At the r2SCAN meta-GGA level, CaSbF5 (space group C2/c) shows an electric field gradient V_zz at Ca of -3.11 ×10²¹ V/m², an electric field gradient asymmetry η at the calcium nucleus of 0.29, an absolute value of eQV_zz/h at the calcium nucleus of 3.06 MHz, a highest zero-field quadrupole resonance frequency of the Ca nuclei of 0.651 MHz, an electric field gradient V_zz at Sb of 10.9 ×10²¹ V/m² and an electric field gradient asymmetry η at the antimony nucleus of 0.60.

According to r²SCAN+rVV10, the sodium magnesium bromide Na6MgBr8 (space group Fm-3m) has a K/G of 1.62, a speed of longitudinal sound waves of 3.41 km/s, a transverse acoustic velocity of 1.99 km/s, an average sound speed v_avg of 2.21 km/s, a Debye temperature of 219 K and a κ_L,min of 0.46 W m-1 K-1.